Computed values

compound; space group; case; method; remark; result
ZnHfO3; R3c; -; optB86b-vdW+U; doubtful; hole mass (harmonic mean over directions) 1.775 m_e
YLuNi4Sb2; P-3m1; 2 + 2 superlattice; PET-OMat-S (machine-learned potential); -; "shear modulus (Hill average) 49.35 GPa; Young's modulus (Hill average) 129.3 GPa; Poisson's ratio (Hill average) 0.310; longitudinal speed of sound in a polycrystal 4.487 km/s; transverse speed of sound in a polycrystal 2.354 km/s; elastic Debye temperature 303.1 K"
Y2CrFeIn; Pmma; 2 + 2 superlattice; DFT-HSE06; -; density of states within about 0.4 eV of the Fermi level 0.583 states/eV per atom
MgHf2In; P4/mmm; -; DFT-HSE06; -; density of states within about 0.4 eV of the Fermi level 0.654 states/eV per atom